[GGA-PBEsol] anatase-type TiO2 containing 1 interstitial Li and 1 Ti-site In for every 16 formula units, fully optimized lattice, most stable atomic arrangement found (remark: the same calculation in r2SCAN+rVV10 missed its lab check; the rutile cell can't hold a distortion that may lower it; these methods wrongly put other TiO2 phases below rutile): total energy with respect to the rutile phase = -57.3 meV per formula unit
[HSE06 on r2SCAN+rVV10 geometries] lanthanum- and vanadium-doped TiO2 anatase (1 La and 1 V in place of titanium in 16 formula units), fully optimized lattice, most stable atomic arrangement found (remark: the same calculation in r2SCAN+rVV10 missed its lab check; the rutile cell is partly reconstructed; the rutile cell can't hold a distortion that may lower it; these methods wrongly put other TiO2 phases below rutile): total energy with respect to the rutile phase = -95.1 meV per formula unit
[LDA] α-PbO2-type TiO2 with 4 Sb for Ti and 1 Ti vacancy in 16 formula units, fully optimized lattice, most stable atomic arrangement found (remark: the same calculation in r2SCAN+rVV10 missed its lab check; the rutile cell can't hold a distortion that may lower it; these methods wrongly put other TiO2 phases below rutile; the α-PbO2-type cell's phonons weren't tested): total energy with respect to the rutile phase = 10.8 meV per formula unit
[LDA] anatase TiO2 with 1 Bi for Ti and 1 interstitial H in 16 formula units, lowest arrangement found, stress-free (remark: the same calculation in r2SCAN+rVV10 missed its lab check; the rutile cell can't hold a distortion that may lower it; these methods wrongly put other TiO2 phases below rutile): total energy with respect to the rutile phase = -8.2 meV per formula unit
[r2SCAN+rVV10] anatase TiO2 with 2 Nd for Ti and 1 O vacancy in 16 formula units, lowest arrangement found, stress-free (remark: this method missed its lab check; the rutile cell is partly reconstructed; the rutile cell can't hold a distortion that may lower it; the anatase cell is partly reconstructed; these methods wrongly put other TiO2 phases below rutile): total energy with respect to the rutile phase = -25.3 meV per formula unit